Simulation summary

antifluorite Rb2S in Fm-3m, (111) surface, 13.6 Å film by PBE+D4 → ionization energy 2.86 eV